Computed values

Within RPBE on rescaled r²SCAN geometries, Cl trapped at a vacancy of Zr in ZrN in Fm-3m (Cl next to 6 N and 4 Zr) (remark: not checked against measurements; the small cell strains the interstitial, raising its energy) is found to have a binding energy Eb between the vacancy and the Cl interstitial (zero-point vibrations omitted, positive if binding is favourable) of 3.09 eV and a Cl–vacancy binding energy (relative to interstitial Cl, positive for attraction, with r2SCAN ZPE correction) of 3.11 eV.
Within r²SCAN+rVV10 on rescaled r²SCAN geometries, the Cl–vacancy complex in Pd in Fm-3m (Cl next to 12 Pd) (remark: not checked against measurements; run without spin, though r2SCAN would give the crystal moments) is found to have a binding energy Eb between the vacancy and the Cl interstitial (zero-point vibrations omitted, positive if binding is favourable) of 3.28 eV and a Cl–vacancy binding energy (relative to interstitial Cl, positive for attraction, with r2SCAN ZPE correction) of 3.32 eV.
Cl trapped at a vacancy of Ti in TiSi2 in Fddd (Cl next to 4 Ti and 6 Si, one Si atom moved from its own site to a site of Ti) was studied in PBEsol on rescaled r²SCAN geometries (remark: not checked against measurements), where its binding energy Eb between the vacancy and the Cl interstitial (zero-point vibrations omitted, positive if binding is favourable) equals 3.04 eV and its Cl–vacancy binding energy (relative to interstitial Cl, positive for attraction, with r2SCAN ZPE correction) equals 3.04 eV.
Within RPBE on rescaled r²SCAN geometries, Cl trapped at a vacancy of Al in CoAl in Pm-3m (Cl next to 8 Co and 1 Al) (remark: not checked against measurements; run without spin, though r2SCAN would give the crystal moments; the small cell strains the interstitial, raising its energy) is found to have a binding energy Eb between the vacancy and the Cl interstitial (zero-point vibrations omitted, positive if binding is favourable) of 4.80 eV and a Cl–vacancy binding energy (relative to interstitial Cl, positive for attraction, with r2SCAN ZPE correction) of 4.83 eV.
Cl at a vacancy trap on the Ta sublattice of TaC in Fm-3m (Cl next to 5 Ta and 9 C, host C displaced off the lattice sites) was studied in r²SCAN (remark: not checked against measurements; the small cell strains the interstitial, raising its energy), where its binding energy Eb between the vacancy and the Cl interstitial (zero-point vibrations omitted, positive if binding is favourable) equals 4.39 eV and its Eb of interstitial Cl to the vacancy (with ZPE, Eb > 0 for attraction) equals 4.40 eV.
Within r²SCAN+rVV10 on rescaled r²SCAN geometries, Cl at a vacancy trap on the Au sublattice of AuAl2 in Fm-3m (Cl next to 8 Al) (remark: not checked against measurements; it has a very soft mode at the vacancy, so its vibrations are rough) is found to have a Cl–vacancy binding energy (relative to interstitial Cl, positive for attraction, with r2SCAN ZPE correction) of 2.89 eV.
Within r²SCAN, Cl at a vacancy trap on the Al sublattice of NiAl in Pm-3m (Cl next to 8 Ni and 5 Al) (remark: not checked against measurements; the small cell strains the interstitial, raising its energy; the lone vacancy reconstructs, with one Ni atom moved from its own site to a site of Al) is found to have a binding energy Eb between the vacancy and the Cl interstitial (zero-point vibrations omitted, positive if binding is favourable) of 3.96 eV and an Eb of interstitial Cl to the vacancy (with ZPE, Eb > 0 for attraction) of 4.00 eV.
Within PBEsol on rescaled r²SCAN geometries, Cl at a vacancy trap on the Al sublattice of OsAl in Pm-3m (Cl next to 4 Al and 3 Os, one Os atom moved from its own site to a site of Al) (remark: not checked against measurements; the lone vacancy reconstructs, with one Os atom moved from its own site to a site of Al) is found to have a binding energy Eb between the vacancy and the Cl interstitial (zero-point vibrations omitted, positive if binding is favourable) of 4.50 eV and a Cl–vacancy binding energy (relative to interstitial Cl, positive for attraction, with r2SCAN ZPE correction) of 4.53 eV.
Within RPBE on rescaled r²SCAN geometries, Cl trapped at a vacancy of Al in Ni3Al in Pm-3m (Cl next to 12 Ni) (remark: not checked against measurements; run without spin, though r2SCAN would give the crystal moments; the small cell strains the interstitial, raising its energy) is found to have a binding energy Eb between the vacancy and the Cl interstitial (zero-point vibrations omitted, positive if binding is favourable) of 3.45 eV and a Cl–vacancy binding energy (relative to interstitial Cl, positive for attraction, with r2SCAN ZPE correction) of 3.49 eV.
Cl trapped at a vacancy in Ru in P63/mmc (Cl next to 9 Ru) was studied in r²SCAN+rVV10 on rescaled r²SCAN geometries (remark: not checked against measurements; the small cell strains the interstitial, raising its energy), where its binding energy Eb between the vacancy and the Cl interstitial (zero-point vibrations omitted, positive if binding is favourable) equals 6.18 eV and its Cl–vacancy binding energy (relative to interstitial Cl, positive for attraction, with r2SCAN ZPE correction) equals 6.21 eV.
Within r²SCAN, Cl trapped at a vacancy of Al in Ru2Al3 in I4/mmm (the lowest of the inequivalent Al sites, Cl next to 4 Ru and 5 Al) (remark: not checked against measurements) is found to have a binding energy Eb between the vacancy and the Cl interstitial (zero-point vibrations omitted, positive if binding is favourable) of 4.56 eV and an Eb of interstitial Cl to the vacancy (with ZPE, Eb > 0 for attraction) of 4.58 eV.
Cl at a vacancy trap on the Ta sublattice of TaN in P-62m (the lowest of the inequivalent Ta sites, Cl next to 1 Ta and 6 N) was studied in RPBE on rescaled r²SCAN geometries (remark: not checked against measurements; the small cell strains the interstitial, raising its energy; includes the vacancy's move to another kind of site), where its binding energy Eb between the vacancy and the Cl interstitial (zero-point vibrations omitted, positive if binding is favourable) equals 3.35 eV and its Cl–vacancy binding energy (relative to interstitial Cl, positive for attraction, with r2SCAN ZPE correction) equals 3.37 eV.
Cl at a vacancy trap on the Ru sublattice of RuSi in Pm-3m (Cl next to 6 Si and 2 Ru) was studied in RPBE on rescaled r²SCAN geometries (remark: not checked against measurements; the small cell strains the interstitial, raising its energy), where its binding energy Eb between the vacancy and the Cl interstitial (zero-point vibrations omitted, positive if binding is favourable) equals 4.37 eV and its Cl–vacancy binding energy (relative to interstitial Cl, positive for attraction, with r2SCAN ZPE correction) equals 4.38 eV.
Within RPBE on rescaled r²SCAN geometries, Cl at a vacancy trap on the Ti sublattice of TiN in Fm-3m (Cl next to 6 N and 4 Ti) (remark: not checked against measurements; the small cell strains the interstitial, raising its energy) is found to have a binding energy Eb between the vacancy and the Cl interstitial (zero-point vibrations omitted, positive if binding is favourable) of 2.21 eV and a Cl–vacancy binding energy (relative to interstitial Cl, positive for attraction, with r2SCAN ZPE correction) of 2.22 eV.
The Cl–vacancy complex in W in Im-3m (Cl next to 9 W) was studied in r²SCAN (remark: not checked against measurements), where its binding energy Eb between the vacancy and the Cl interstitial (zero-point vibrations omitted, positive if binding is favourable) equals 7.44 eV and its Eb of interstitial Cl to the vacancy (with ZPE, Eb > 0 for attraction) equals 7.49 eV.
The Cl–vacancy complex in Pt in Fm-3m (Cl next to 9 Pt) was studied in r²SCAN (remark: not checked against measurements; run without spin, though r2SCAN would give the crystal moments; the small cell strains the interstitial, raising its energy), where its binding energy Eb between the vacancy and the Cl interstitial (zero-point vibrations omitted, positive if binding is favourable) equals 3.25 eV and its Eb of interstitial Cl to the vacancy (with ZPE, Eb > 0 for attraction) equals 3.29 eV.